First-principles data

Task: estimate the r²SCAN result for N substituting for S (site 2 of 3) in a sheet of Sn5S6Se4 (1 in 12) (remark: doubtful).
Answer: valence band maximum below the vacuum level 6.42 eV

Q: What does HSE06 give for the (1 1 0) facet of YTaN2O in Pmc2_1, No. 26 (6.3 Å film)?
A: The valence band maximum below the vacuum level is 6.76 eV.

Task: estimate the r2SCAN+rVV10 result for the (11-20) facet of CsAcS2 (cesium actinium sulfide) in R-3m, No. 166 (11.1 Å film).
Answer: valence band maximum below the vacuum level 4.13 eV

Task: estimate the PBEsol+D3(BJ) result for a sheet of BiTe2 in C2/m (3 layers).
Answer: valence band maximum below the vacuum level 4.52 eV

Task: estimate the HSE06+D3(BJ) result for a freestanding sheet of W4MoS6Te4 in Cm, No. 8 (2 layers) (remark: doubtful).
Answer: valence band maximum below the vacuum level 4.57 eV

Task: estimate the HSE06 result for the (1 1 1) facet of ThS2 (thorium sulfide) in Fm-3m, No. 225 (11.4 Å film).
Answer: valence band maximum below the vacuum level 6.78 eV

Q: What does r²SCAN give for the (1 0 0) facet of Zn5S2SeTe2 in I-4m2, No. 119 (8.1 Å film)?
A: The valence band maximum below the vacuum level is 5.39 eV.

Q: What does PBEsol give for the (0 1 0) facet of Bi2AsS2 in C2/m, No. 12 (4.0 Å film)?
A: The valence band maximum below the vacuum level is 4.94 eV.

Task: estimate the PBEsol result for the (010) surface of In5P4Sb in Cm (4.2 Å film).
Answer: valence band maximum below the vacuum level 5.24 eV

Q: What does mBEEF give for the (100) surface of In2GaPSb2 in I-4m2 (10.9 Å film)?
A: The valence band maximum below the vacuum level is 4.87 eV.

Task: estimate the HSE06 result for the (100) surface of CaAl2Se4 in I422 (11.2 Å film).
Answer: valence band maximum below the vacuum level 6.77 eV

Task: estimate the PBEsol result for the (010) surface of CuPS in Pnma (7.1 Å film).
Answer: valence band maximum below the vacuum level 5.23 eV

Task: estimate the r²SCAN result for the (10-10) facet of Ag2PbMnCl6 (silver lead manganese chloride) in R-3, No. 148 (7.7 Å film).
Answer: valence band maximum below the vacuum level 6.60 eV

Q: What does PBEsol give for the (0 1 0) facet of MgBeSe2 (magnesium beryllium selenide) in Cm, No. 8 (3.8 Å film)?
A: The valence band maximum below the vacuum level is 6.23 eV.

Task: estimate the r²SCAN result for the (1 1 0) facet of half-Heusler TaCoSn (8.3 Å film).
Answer: valence band maximum below the vacuum level 4.42 eV

Q: What does PBEsol give for a freestanding sheet of ZrF4 (zirconium fluoride)?
A: The valence band maximum below the vacuum level is 9.84 eV.

Q: What does HSEsol+SOC give for the (1 1 0) facet of GeSi3 in I-42d, No. 122 (15.5 Å film, hydrogen-capped)?
A: The valence band maximum below the vacuum level is 4.88 eV.

Q: What does HSEsol give for a freestanding sheet of HgTeSe2 in C2/m, No. 12 (5 layers)?
A: The valence band maximum below the vacuum level is 5.46 eV.

Q: What does optPBE-vdW give for a freestanding sheet of Bi2Sb4S4Te5 in Cm, No. 8 (2 layers)?
A: The valence band maximum below the vacuum level is 5.21 eV.

Q: What does r2SCAN+D3(BJ)-ATM give for the (11-20) facet of NaLi4NBr2 in R-3m, No. 166 (9.5 Å film)?
A: The valence band maximum below the vacuum level is 3.43 eV.

Q: What does HSE03 give for a (110)-cut slab of CdO (cadmium oxide) (about 11 Å thick) (remark: doubtful: this k-mesh is coarse for a metal)?
A: The valence band maximum below the vacuum level is 5.28 eV.

Task: estimate the HSE06 result for the (0 1 0) facet of Bi5Sb7 (bismuth antimonide) in Cm, No. 8 (13.2 Å film) (remark: doubtful: the cells may differ in a second way, such as a distortion that only some of them made, so their differences needn't come from the stated change).
Answer: valence band maximum below the vacuum level 4.45 eV

Q: What does PBEsol give for the (1 0 1) facet of Cs2TeCl4Br2 in I4/mmm, No. 139 (12.2 Å film)?
A: The valence band maximum below the vacuum level is 5.92 eV.

Task: estimate the r²SCAN result for a sheet of ScInTe3 in Cmc21 (2 layers).
Answer: valence band maximum below the vacuum level 5.41 eV